Calculated properties

Within r²SCAN, MnAl2(0 1 0) surface [Fddd] (3.9 Å film) is found to have a total magnetic moment per atom of 1.26 μB per atom.

The (001) surface of Ir2NiO6 [P42/mnm] (13.9 Å film) was studied in r²SCAN, where its total magnetic moment per atom equals 0.34 μB per atom.